Simulation summary

Crystal  System  Method  Remark  Result
amorphous In-Ga-Zn oxide (In:Ga:Zn = 4:1:1)  In atom (bonded to 6 O at 2.06 to 2.53 Å), defect-free, quenched sample 1  HSE06 on r2SCAN geometries  such values missed their lab check, which had only other elements; a learned potential made the glass  ¹¹⁵In NMR quadrupolar coupling parameter C_Q -145 MHz
amorphous InGaZnO4 (cooled at 270 K/ps)  In atom (bonded to 6 O; 3.59 Å from the defect) at an O vacancy holding two H (charge 0; as two H on metals; the missing O was bonded to 2 In, 1 Ga and 1 Zn; nearest metals Ga at 1.8 Å, In at 2.2 Å, In at 2.3 Å, Zn at 2.3 Å and In at 3.6 Å)  HSE06 on r2SCAN geometries  such values missed their lab check, which had only other elements; a learned potential made the glass  ¹¹⁵In NMR quadrupolar coupling parameter C_Q 96 MHz
amorphous In-Ga-Zn-O (In:Ga:Zn = 2:1:1)  In atom (bonded to 5 O at 2.06 to 2.23 Å), defect-free, quenched sample 7  r2SCAN with semicore states  such values missed their lab check, which had only other elements; a learned potential made the glass  ¹¹⁵In NMR quadrupolar coupling parameter C_Q 168 MHz
amorphous In-Ga-Zn-O (In:Ga:Zn = 5:1:3)  In atom (bonded to 6 O at 2.10 to 2.31 Å), defect-free, quenched sample 3  r2SCAN  such values missed their lab check, which had only other elements; a learned potential made the glass  ¹¹⁵In NMR quadrupolar coupling parameter C_Q -225 MHz; asymmetry ηQ of the quadrupole coupling tensor 0.77
amorphous InGaO_x (In/Ga = 3/1)  In atom (bonded to 6 O; 3.82 Å from the defect) at an O vacancy (charge +2; the missing O was bonded to 1 In and 2 Ga; nearest metals Ga at 2.0 Å, Ga at 2.1 Å, In at 2.2 Å, Ga at 3.2 Å and In at 3.2 Å)  r2SCAN  such values missed their lab check, which had only other elements; a learned potential made the glass  ¹¹⁵In NMR quadrupolar coupling parameter C_Q 224 MHz; asymmetry ηQ of the quadrupole coupling tensor 0.54
amorphous-phase In2O3  In atom (with a share of the trapped electrons; neighbours O at 2.06, 2.06 and 2.09 Å; nearest metal In at 3.23 Å; 2.96 Å from the defect) at interstitial H (charge -1; as a hydroxyl; nearest metals In at 2.6 Å, In at 2.6 Å, In at 2.8 Å, In at 2.9 Å and In at 3.0 Å)  LAK on r2SCAN geometries  such values missed their lab check, which had only other elements; a learned potential made the glass; it may ionize in a larger cell; metals trap two of the electrons, and in HSE06 such forms are almost never as stable as charge +1; includes a lasting rearrangement of the glass  ¹¹⁵In NMR quadrupolar coupling parameter C_Q 230 MHz; asymmetry ηQ of the quadrupole coupling tensor 0.62
amorphous InZnO_x (In/Zn = 1/1)  In atom (neighbours O at 2.00, 2.11, 2.20 and 2.23 Å; H at 1.84 Å; nearest metal Zn at 3.17 Å; 1.84 Å from the defect) at an O vacancy holding two H (charge +2; as one H on metal and a hydroxyl; the missing O was bonded to 4 In; nearest metals In at 1.9 Å, In at 2.2 Å, In at 2.3 Å, In at 2.3 Å and Zn at 3.5 Å)  HSE06 on r2SCAN geometries  such values missed their lab check, which had only other elements; a learned potential made the glass  ¹¹⁵In NMR quadrupolar coupling parameter C_Q -204 MHz; asymmetry ηQ of the quadrupole coupling tensor 0.32
amorphous In-Ga-Zn-O (In:Ga:Zn = 5:1:6)  In atom (bonded to 6 O at 2.05 to 2.42 Å), defect-free, quenched sample 3  LAK on r2SCAN geometries  such values missed their lab check, which had only other elements; a learned potential made the glass  ¹¹⁵In NMR quadrupolar coupling parameter C_Q 248 MHz
amorphous In-Ga-Zn-O (In:Ga:Zn = 3:1:1)  In atom (bonded to 6 O at 2.06 to 2.45 Å), defect-free, quenched sample 1  HSE06 on r2SCAN geometries  such values missed their lab check, which had only other elements; a learned potential made the glass  ¹¹⁵In NMR quadrupolar coupling parameter C_Q 67 MHz
amorphous In-Ga oxide (In:Ga = 1:1)  In atom (bonded to 6 O at 2.11 to 2.24 Å), defect-free, quenched sample 2  LAK on r2SCAN geometries  such values missed their lab check, which had only other elements; a learned potential made the glass  ¹¹⁵In NMR quadrupolar coupling parameter C_Q -105 MHz
amorphous InGaO_x (In/Ga = 2/1)  In atom (bonded to 5 O; to 6 O without the defect; 3.30 Å from the defect) at interstitial H (charge +1; as a hydroxyl; nearest metals Ga at 2.3 Å, Ga at 2.5 Å, In at 2.7 Å, In at 3.1 Å and In at 3.3 Å)  LAK on r2SCAN geometries  such values missed their lab check, which had only other elements; a learned potential made the glass; includes a lasting rearrangement of the glass  ¹¹⁵In NMR quadrupolar coupling parameter C_Q 227 MHz
amorphous InZnO_x (In/Zn = 1/2)  In atom (bonded to 4 O and 1 H; to 5 O without the defect; 2.25 Å from the defect) at interstitial H (charge -1; as H on metal; nearest metals Zn at 1.6 Å, In at 2.3 Å, In at 2.5 Å, Zn at 2.8 Å and In at 3.1 Å)  LAK on r2SCAN geometries  such values missed their lab check, which had only other elements; a learned potential made the glass; the structure isn't a minimum in HSE06; usually not the lowest form at this charge; includes a lasting rearrangement of the glass; the sign means little, as η is near 1  ¹¹⁵In NMR quadrupolar coupling parameter C_Q -255 MHz
amorphous In-Ga-Zn-O (In:Ga:Zn = 10:1:1)  In atom (bonded to 6 O; 3.76 Å from the defect) at interstitial H (charge -1; as H on metal; nearest metals In at 1.9 Å, In at 2.2 Å, In at 2.5 Å, In at 3.4 Å and In at 3.6 Å)  HSE06 on r2SCAN geometries  such values missed their lab check, which had only other elements; a learned potential made the glass; usually not the lowest form at this charge; includes a lasting rearrangement of the glass  ¹¹⁵In NMR quadrupolar coupling parameter C_Q -152 MHz